Computed values

GW (G₀W₀@PBE) gives the rubidium cadmium fluoride RbCdF3 (Pm-3m) (using the RbZnF3 cell parameters) a theoretical bandgap of 6.54 eV. GGA-PBE predicts that the cadmium mercury telluride CdHg2Te3 (C2) (uniaxial strain ε = +3% along [100]) has a lowest ω_opt(Γ) (< 0 if imaginary) of 17.83 cm-1. GGA-PBE gives the barium titanium tin oxide Ba3Ti2SnO9 (Amm2) a ΔHf of -2.78 eV atom⁻¹. GGA-PBEsol predicts that Pt2SeTe3 (Pm) has an electronic DOS in a window of about ±0.4 eV centered on the Fermi energy of 0.343 states/eV per atom and a total energy with respect to the Cm-ordered phase of -1.297 meV atom⁻¹.